Computed values

At the r2SCAN level, ZnMg2Ca3 [Cmcm, no. 63] shows a Drude plasma energy ħΩ_p of 3.18 eV, an rms band velocity at the Fermi level of 4.02 ×10⁵ m/s, an electrical resistivity times electron MFP of 21.2 ×10⁻¹⁶ Ω m², a lowest free-carrier plasma energy of 2.89 eV, a highest plasma frequency ωp in any direction of 3.38 eV and a figure of merit ρλ along the optimal transport axis of 18.4 ×10⁻¹⁶ Ω m².

According to r2SCAN, Au8Ag2Pd [C2/m, no. 12] has a Drude plasma energy ħΩ_p of 7.16 eV, an rms band velocity at the Fermi level of 11.0 ×10⁵ m/s, an electrical resistivity times electron MFP of 10.8 ×10⁻¹⁶ Ω m², a lowest free-carrier plasma energy of 6.95 eV, a highest plasma frequency ωp in any direction of 7.30 eV and a figure of merit ρλ along the optimal transport axis of 10.6 ×10⁻¹⁶ Ω m².